Simulation summary

- alpha-quartz SiO2 (P3221, No. 154), boron–vacancy complex (B_Si–V_O), net spin moment: 0 μB for charge +1, 1 μB for charge 0, metastable defect configuration for charge 0: DFT-HSE06 (remark: one vibration describes it poorly; from an extrapolated curve; such barriers missed their lab check, and real ones can be far lower) height of the crossing point above the initial-state minimum in the configuration coordinate diagram, electron capture at q = +1 0.08 eV, Marcus-theory energy barrier to electron capture, initial charge +1 0.02 eV
- tetragonal (P42/nmc) HfO2 with La on 6.25% of the cation sites and Ta on 6.25% of the cation sites, clamped to the polar phase's (001) plane at 0% biaxial strain, in its own lowest orientation, one quasi-random Hf28La2Ta2O64 cell: r2SCAN+rVV10 (remark: not checked against measurements; the tetragonal cell is distorted, and is tetragonal only on average) pseudocubic lattice parameter, shortest axis 5.058 Å, length of the middle pseudocubic axis 5.106 Å, longest cell edge in the pseudocubic setting 5.255 Å
- fluorinated (-111) surface of monoclinic HfO2 with 18.3 F atoms per nm², surface Hf atom (bonded to 3 F and 4 O; 2.7 Å below the surface's top heavy atom; one of 3 alike): PBEsol ΔSCF on r2SCAN+rVV10 geometries (remark: its lab check passed, but had no case like this; the surface is metastable, as it has a lower form; less sure for a transition metal in a compound) ΔE_B(Hf 4f7/2) relative to the substrate line 0.76 eV
- CoSi2 (Fm-3m, No. 225), CaF2-type, under uniaxial tensile stress along [100]: RPBE (remark: the same calculation in r2SCAN missed its lab check; in r2SCAN an instability sets in before the peak) ideal strength in tension (first peak of the true stress vs. strain curve) 34.9 GPa
- Ru(EtCp)2 adsorbed on bare Ni(111), molecular adsorption, coverage 1.20 nm⁻²: r2SCAN+rVV10 (remark: this method missed its lab check; partly dissociated, with a bond stretched by over 18%) ΔE_ads (negative means binding) -1.44 eV
- Ir adatom on a free-standing 1T-HfSe2 monolayer with a nearest-neighbour Se divacancy across the layer, one vacancy in the top and one in the bottom face, initial adsorption site, periodic layer of 46 atoms per supercell: r2SCAN+rVV10 (remark: the spin state depends on the k-mesh) top filled electronic level, measured from the vacuum level on the side where the atom sits -4.90 eV, lowest unoccupied eigenvalue aligned to the electrostatic vacuum potential on the atom's side -4.74 eV
- monoclinic ZrO2 (P21/c, No. 14), substitutional yttrium impurity at the zirconium site (Y_Zr), charge -1, atom: Zr with 7 O at 2.00 to 2.28 Å, 4.0 Å from the defect: PBEsol ΔSCF on r2SCAN geometries (remark: such values missed their lab check, which had only other elements) Zr 3d core-level shift (CLS) referenced to the ideal bulk crystal -0.26 eV
- dissociative electron ionisation of an isolated TeH(CF3) molecule into Te(CF3)⁺, atomic hydrogen and 2 outgoing electrons: PBE0-D3(BJ)//ωB97X-D3(BJ) (remark: not checked against measurements) thermodynamic threshold (T = 0 K) 11.86 eV
- β-Si3N4(0001) with 6.0 NH2 and 6.0 NH per nm², band of the N-H stretch of weakly hydrogen-bonded NH2 bonded to Hf and Si (the lower in wavenumber of 2 such; one mode per cell) at the reacting site after the step N-HfCl3* + NH3 → N-HfCl2(NH2)* + HCl (earlier: HfCl4 binds at N-H and loses Cl as HCl), 1.5 nm² cell: rev-vdW-DF2 (remark: the product may have lower forms) average bond length for the stretching mode 1.033 Å
- gas-phase reaction BF3 → BF2 + F: optB88-vdW//PBE0-D3(BJ) (remark: not checked against measurements) 298 K enthalpy of reaction 703.9 kJ/mol
- (10-10) 180° domain boundary of R3c LiTaO3, X-type domain wall, biaxial strain -2% (⊥ c): LDA on r2SCAN+rVV10 geometries (remark: not checked against measurements; the cell's two walls differ) γ_DW 92.4 mJ/m², activation energy per unit area for moving the entire domain wall one step 25.8 mJ/m²
- perovskite-structured BaZrO3, monodomain C2/c phase under 0% (110) epitaxial strain, pseudocubic axes chosen so that a ≤ b, 0 K, lattice vectors fixed: r2SCAN+rVV10 with PBEsol's Born charges and ε∞ (remark: not checked against measurements; its symmetry isn't settled) out-of-plane differential permittivity averaged over fields from −1 to +1 MV/cm 50.1, out-of-plane ΔP at 1 MV/cm 4.35 μC cm⁻², ESD (1 MV/cm, field normal to film) 2.16 J/cm³
- pair of neutral Si and Os atoms in vacuum, most stable electronic state found: scalar-relativistic r2SCAN energy of the HOMO with the atoms 0.6 Å apart -4.52 eV, energy of the HOMO with the atoms 0.7 Å apart -4.78 eV, energy of the HOMO with the atoms 0.8 Å apart -4.48 eV, energy of the HOMO with the atoms 0.9 Å apart -4.36 eV, energy of the HOMO with the atoms 1 Å apart -4.37 eV, energy of the HOMO with the atoms 1.1 Å apart -4.41 eV
- D022 Al3Hf, crystal structure from r2SCAN: r2SCAN+SOC v_F (Fermi-surface average) 7.76 ×10⁵ m/s
- SiH3F* dissociation to SiH2F* + H* over the Ru/Si-terminated CsCl-type RuSi(110) slab: r2SCAN+rVV10//rev-vdW-DF2 (remark: not checked against measurements) ΔE_r (each adsorbed species calculated separately) 0.09 eV
- amorphous In-Ga oxide (In:Ga = 3:1), O atom (of a hydroxyl; neighbours Ga at 1.91 Å (which has 4 O), In at 2.22 Å (6 O), In at 2.27 Å (6 O); H at 0.994 Å; 0.99 Å from the defect) at interstitial H (charge +1; as a hydroxyl; nearest metals Ga at 2.3 Å, In at 2.6 Å, In at 2.8 Å, In at 3.0 Å and In at 3.0 Å): r2SCAN ΔSCF (remark: a learned potential made the glass; without the cell's charged background, about 0.2 eV higher per unit of positive charge) O 1s XPS binding energy shift vs. the mean over O atoms in the defect-free film 1.39 eV